Within DFT-r2SCAN, intermetallic Sc₈Au₆CdIn (C2/m) is found to have a ⟨d⟩ from the Cd site to its 14 NNs of 3.136 Å.